DFT results

NaZrTi$_4$NbSi$_{10}$As$_2$ (#38) by DFT (PBEsol) => volume 15.8 Å³ per atom
LiBO2 (I-42d) by DFT (r2SCAN) => shear modulus 121 GPa, Young's modulus 293 GPa
Y2Hf7N10 (C2/m) by DFT (r2SCAN) => formation energy -1.85 eV per atom
Sr$_3$Bi$_8$CdO$_{24}$ (#162) by hybrid DFT (HSE06) => calculated band gap with spin-orbit coupling 2.27 eV
FrSiON (Cmce), (010) surface by r2SCAN+rVV10 => semilocal electron affinity -0.06 eV, semilocal ionisation energy 1.98 eV
Mg7Cd3Zn2As8 (Pmm2) by DFT (r2SCAN) => volume 23.7 Å³ per atom
AsS3 (R-3c) by r2SCAN+rVV10, without spin-orbit coupling, over all directions => electron effective mass 1.25 electron masses
Ga$_2$Ti$_2$Sn$_2$O$_9$ (#55) by DFT (r2SCAN) => density 5.20 g/cm³, energy above competing phases 53 meV/atom, cohesive energy 5.49 eV/atom